Computed values

1. niobium molybdenum carbide (NbMoC2) in P-62m: LDA (remark: doubtful: it includes the strain energy of another functional's geometry) ΔH_mix relative to MoC (P-6m2) and NbC (P-6m2) 16.32 meV per atom